Calculated properties

## Ba2Ge2AsP3 [C2], -0.8% uniaxial strain along [001]
M11 results
calculated Eg (direct): 5.210 eV

## Ir4Zn3Si [I4/mmm, #139]
DFT-r2SCAN results
a-axis length: 4.205 Å
c-axis lattice parameter: 12.01 Å
D_calc: 15.54 g/cm3
avg. NN distance rNN: 2.561 Å